Simulation summary

RPBE//r2SCAN+rVV10 predicts that the reaction Si-H* + SiMe3(NHSiMe3) → Si-SiMe3* + SiMe3(NH2) (ligand exchange on a hydrogen-ended surface) on 2×1-reconstructed Si(100) surface with each dimer atom capped by a single hydrogen atom (periodic cell with a 1.18 nm² cross section) (remark: not checked against measurements) has an initial-state adsorption energy ΔE_ads (negative if energetically favourable) of 0.31 eV, a ΔE_rxn (separated reactants → separated products) of 0.51 eV, an energy of the adsorbed products relative to the separated reactants, prior to desorption of 0.90 eV and a desorption energy of the gas-phase product of -0.39 eV. rev-vdW-DF2 gives GaCl3 on Ru(0001)-(1×1)-H with H in fcc hollow sites (adsorbed as the whole molecule, 0.99 per square nanometre) a closest bonding distance of adsorbate Ga to surface Ru of 2.78 Å. transition-state theory on optB88-vdW//r2SCAN+rVV10 predicts that the reaction [C6H5N]H* + MoO2Cl2 → [C6H5N]MoO2Cl* + HCl at a full inhibitor layer of aniline (bound by aniline → C6H6N* + ½ H2; 2.6 per nm²) on Mo(110) (clean surface) (at a gas pressure of 10 Pa, in a 1.54 nm² simulation cell) (remark: not checked against measurements; with estimated vibrations) has a base-10 logarithm of the reverse rate coefficient in s⁻¹ at 400 °C of 6.0, an Arrhenius-form activation energy for release of the gaseous product from the surface at 400 °C of 0.42 eV, a 400 °C desorption rate constant of the gaseous product, as log10(k/s⁻¹) of 12.8 and a log10 of the reaction probability at 400 °C of -9.4. r2SCAN on r2SCAN+rVV10 geometries gives one NH3 molecule in sp²-bonded a-BN (site of lowest insertion energy in one supercell, nearest atom of the unperturbed glass 2.02 Å from its center, tightest contact N–B 1.62 Å) (remark: not checked against measurements; the glass is a bond-switching model; for the intact gas, which may also react with the glass) a solution energy E_sol (gas-phase reference, negative = bound) of -1.25 eV. HSE06 on r2SCAN geometries predicts that a Zn atom (neighbours O at 1.92, 1.94, 2.11, 2.14 and 2.26 Å; nearest metal Zn at 2.77 Å; 3.85 Å from the defect) at interstitial H (charge 0; as H on metal; nearest metals Zn at 1.7 Å, Zn at 1.7 Å, Ga at 2.7 Å, Zn at 3.1 Å and In at 3.2 Å) in amorphous In-Ga-Zn oxide (In:Ga:Zn = 1:1:2) (remark: a learned potential made the glass; the structure isn't a minimum in HSE06; the isotropic part lacks core polarization; this form is never the stable one in HSE06) has a Fermi contact term a_iso for ⁶⁷Zn of -6.4 MHz, a ⁶⁷Zn hyperfine tensor eigenvalue closest to zero of -4.9 MHz, an intermediate-magnitude principal value of the ⁶⁷Zn hyperfine tensor of -6.9 MHz and a largest-magnitude principal value of the ⁶⁷Zn hyperfine tensor of -7.5 MHz. transition-state theory on rev-vdW-DF2//r2SCAN+rVV10 gives the reaction O-H* + Ru(chd)(CO)3 → O-Ru(CO)3(chd·H)* (Ru(chd)(CO)3 = tricarbonyl(1,3-cyclohexadiene)ruthenium) at a full inhibitor layer of butylphosphonic acid (bound by BuPO3H2 + OH* → PC4H10O3* + H2O; 3.4 per nm²) on amorphous SiO2 with 4.1 OH per 100 Å² of surface (at a gas pressure of 10 Pa, in a 1.45 nm² simulation cell) (remark: not checked against measurements; from a constrained structure, not a true saddle; one patch of a glass that a learned potential made; the final products' energy is unknown; the slab has a lower form; with estimated vibrations) a log10 of the net turnover frequency in s⁻¹ at 150 °C, neglecting competing reactions of -58.0, a log10 of the net turnover frequency in s⁻¹ at 250 °C, neglecting competing reactions of -47.3 and a log10 of the net turnover frequency in s⁻¹ at 350 °C, neglecting competing reactions of -39.9. HSE06 gives F on O's site in amorphous In-Zn oxide (In:Zn = 5:1) (at an O site originally bonded to In at 2.09 Å, In at 2.10 Å, In at 2.16 Å) (remark: a learned potential made the glass; not checked against measurements; one site in one model; may include the glass's own relaxation; the ion has left its site, so it's more like an interstitial near a neutral vacancy) a transition level ε(+/-) measured down from the CBM of -1.12 eV. transition-state theory on optB88-vdW//r2SCAN+rVV10 predicts that the reaction Ru(dmbd)(CO)3 → Ru(dmbd)(CO)2* + CO (Ru(dmbd)(CO)3 = tricarbonyl(2,3-dimethylbutadiene)ruthenium) on amorphous Ta2O5 with 4.7 OH per 100 Å² of surface (at a gas pressure of 10 Pa, in a 1.27 nm² simulation cell) (remark: r2SCAN+rVV10 missed its lab check on sticking probabilities; one patch of a glass that a learned potential made; other bonds change too; the slab has a lower form) has an Arrhenius activation energy at 250 °C, relative to the adsorbed state of 1.66 eV, a lg(k/s⁻¹) for the reaction starting from the adsorbed state, 250 °C of -2.5, a base-10 logarithm of the reverse rate coefficient in s⁻¹ at 250 °C of 6.9 and a log10 of the reaction probability at 250 °C of -9.2. PBE0-D3(BJ)//ωB97X-D3(BJ) gives the gas-phase dissociation AsH(NMe2) → AsH + NMe2 (remark: not checked against measurements) a bond dissociation energy (BDE) at 0 K of 2.32 eV. r²SCAN predicts that Zn on Al's site in alpha-Al2O3 (R-3c) (in its lowest form at each charge) (remark: the supercell may bias an open shell's anisotropy; not checked against measurements) has a minimum principal component of the elastic dipole tensor for q = 0 (positive = expansive) of 4.3 eV, an intermediate eigenvalue of the elastic dipole tensor in charge state 0 (positive for lattice expansion) of 7.5 eV and a P1 in the 0 charge state (elastic dipole principal values ordered P1 ≥ P2 ≥ P3, positive for dilatation of the crystal) of 8.7 eV. r2SCAN+rVV10//rev-vdW-DF2 predicts that the reaction Rh(acac)(CO)2* → Rh(CH3C(O)CHC(CH2)O)(CO)2* + H* on Rh(111) precovered with 10.2 Si per nm² (1.57 nm² cell, acac: acetylacetonate) (remark: the same calculation in rev-vdW-DF2 missed its lab check on clean surfaces' barriers; the slab's lower magnetic state isn't used) has an activation barrier relative to the adsorbed reactant of 1.04 eV and an ETS relative to the gas-phase reactant of -2.65 eV. transition-state theory on ωB97M-V//r2SCAN+rVV10 gives the reaction GaCl3(g) + H* → GaCl2* + HCl(g) (exchange with a surface group; the two bonds swap partners) at a surface Ge atom next to Ge on H-covered Si(001)-2×1 (2.36 nm² cell) (remark: not checked against measurements) a common logarithm of the rate constant in s⁻¹ for the adsorbed reactant to cross the barrier at 800 °C of 7.1 and a common logarithm of the rate constant in s⁻¹ for the adsorbed reactant to cross the barrier at 1000 °C of 8.1. ωB97M-V//ωB97X-D3(BJ) predicts that the gas-phase dissociation WCl5(NHMe2)⁺ → WCl5 + HNMe2⁺ (remark: not checked against measurements; far from the other functionals) has a reaction energy for dissociation at 0 K of 1.32 eV. r2SCAN+rVV10//rev-vdW-DF2 gives NO* + * → N* + O* on Si-terminated NiSi2(111), with * a surface site (remark: not checked against measurements; the surface itself rearranges) a reaction energy for separately adsorbed reactants and products of -1.30 eV. PBEsol gives the Zn-substituted (112)[1-10] STGB (Si site) of C11b MoSi2 (solute coverage of 1.22 nm⁻²) (remark: not checked against measurements) an E_seg at the most stable site vs. the same site type in bulk MoSi2 (negative if bound) of -0.25 eV. r²SCAN gives the Σ77 (645)[11-2] symmetric tilt grain boundary in CsCl-type RuAl a minimum Al-Al distance of 2.49 Å, a minimum Al-Ru distance of 2.33 Å and a minimum Ru-Ru distance of 2.30 Å.